Within HSE, the (010) surface of Rb2Au2SeTe [Amm2] (10.5 Å film) is found to have a nearest-neighbor distance averaged over all atoms of 2.807 Å, a height difference between the highest and lowest nuclei in the film of 7.433 Å and a shortest interatomic contact of 2.440 Å.
the (110) Hf4ZrCo5 surface [#123] (8.8 Å thin film) was studied in r²SCAN, where its nearest-neighbor distance averaged over all atoms equals 2.627 Å, its height difference between the highest and lowest nuclei in the film equals 6.936 Å and its shortest interatomic contact equals 2.540 Å.
Within GGA-PBEsol, the (010) surface of Ta2Co3Cu3 [Cm] (3.6 Å film) is found to have a nearest-neighbor distance averaged over all atoms of 2.392 Å, a height difference between the highest and lowest nuclei in the film of 2.757 Å and a shortest interatomic contact of 2.368 Å.
the (010) MgZn4O5 surface [#71] (8.5 Å thin film) was studied in HSE, where its nearest-neighbor distance averaged over all atoms equals 2.113 Å, its height difference between the highest and lowest nuclei in the film equals 6.430 Å and its shortest interatomic contact equals 2.061 Å.
The (100) surface of Fr2MgF4 [I4/mmm] (4.2 Å film) was studied in HSE, where its nearest-neighbor distance averaged over all atoms equals 2.237 Å, its height difference between the highest and lowest nuclei in the film equals 3.411 Å and its shortest interatomic contact equals 1.925 Å.
Within GGA-PBEsol, a thin film exposing the (110) face of WIr3Co2 (film thickness ~8 Å, plane indexed on the ordered lattice, Ni replacing the outermost Co atoms) is found to have a nearest-neighbor distance averaged over all atoms of 2.505 Å, a height difference Δz between the highest and lowest atoms of 6.541 Å and a substituent–host NN distance in the slab of 2.422 Å.
The (110) surface of Li2CaBr4 [C2/m] (12.1 Å film) was studied in HSE, where its nearest-neighbor distance averaged over all atoms equals 2.530 Å, its height difference between the highest and lowest nuclei in the film equals 11.63 Å and its shortest interatomic contact equals 2.384 Å.
Within r²SCAN, the (101) Ta5Mn4Fe surface [#123] (8.9 Å thin film) is found to have a nearest-neighbor distance averaged over all atoms of 2.619 Å, a height difference between the highest and lowest nuclei in the film of 8.852 Å and a shortest interatomic contact of 2.514 Å.
the (11-20) Pt2NiGe4 surface [#166] (3.9 Å thin film) was studied in r²SCAN, where its nearest-neighbor distance averaged over all atoms equals 2.379 Å and its height difference between the highest and lowest nuclei in the film equals 2.559 Å.
Within HSE, the (11-20) ZnHfN2 surface [#156] (6.5 Å thin film) is found to have a nearest-neighbor distance averaged over all atoms of 1.942 Å, a height difference between the highest and lowest nuclei in the film of 5.181 Å and a shortest interatomic contact of 1.846 Å.
Within HSE, the (100) CsNaTe surface [#129] (7.9 Å thin film) is found to have a nearest-neighbor distance averaged over all atoms of 3.270 Å, a height difference between the highest and lowest nuclei in the film of 5.173 Å and a shortest interatomic contact of 2.969 Å.
the (110) Ca5Mg surface [#123] (8.4 Å thin film) was studied in r²SCAN, where its nearest-neighbor distance averaged over all atoms equals 3.602 Å, its height difference between the highest and lowest nuclei in the film equals 5.528 Å and its shortest interatomic contact equals 3.334 Å.
the (111) Zr6In2N surface [#225] (5.1 Å thin film) was studied in r²SCAN, where its nearest-neighbor distance averaged over all atoms equals 2.420 Å, its height difference between the highest and lowest nuclei in the film equals 2.754 Å and its shortest interatomic contact equals 2.202 Å.
Within GGA-PBEsol, the (11-20) LiCeCu2P2 surface [#164] (5.9 Å thin film) is found to have a nearest-neighbor distance averaged over all atoms of 2.419 Å, a height difference between the highest and lowest nuclei in the film of 4.103 Å and a shortest interatomic contact of 2.263 Å.
The (010) surface of Nb2Sn3 [Cmce] (10.1 Å film) was studied in r²SCAN, where its nearest-neighbor distance averaged over all atoms equals 2.870 Å, its height difference between the highest and lowest nuclei in the film equals 9.251 Å and its shortest interatomic contact equals 2.843 Å.
the (110) Pt2PdB surface [#63] (9.7 Å thin film) was studied in r²SCAN, where its nearest-neighbor distance averaged over all atoms equals 2.171 Å, its height difference between the highest and lowest nuclei in the film equals 8.445 Å and its shortest interatomic contact equals 2.103 Å.